Calculated properties

Compound  Space group  Theory  Theoretical smallest direct band-gap energy E_g,dir [eV]  Theoretical electronic band gap E_g with SOC included [eV]  Density [g/cm^3]  ΔE vs. competing phases [meV atom⁻¹]
Hg3BeSe4  No. 121  HSE06+D3  0.89  0.76  7.85  21